Calculations on the point defect Sb_{Sn} (site 2 of 2) in Sn₃GeO₈ (space group Cmmm) (site fraction 1/6) with r2SCAN yield a calculated largest energy gap near the Fermi level of 0.927 eV and a calculated highest occupied to lowest unoccupied eigenvalue gap of 0.000 eV.
Calculations on CdHgSSe (space group R3m) with HSEsol yield a calculated largest energy gap near the Fermi level of 0.732 eV and a calculated highest occupied to lowest unoccupied eigenvalue gap of 0.732 eV.
Calculations on a neutral Sc-on-In antisite in Sc3In2N5 (space group R-3m) (30-atom cell) with HSE06 yield a calculated largest energy gap near the Fermi level of 2.282 eV and a calculated highest occupied to lowest unoccupied eigenvalue gap of 2.282 eV.
With PBE, we obtain for CdInGaSe₄ (space group I-4) a calculated largest energy gap near the Fermi level of 1.117 eV and a calculated highest occupied to lowest unoccupied eigenvalue gap of 1.117 eV.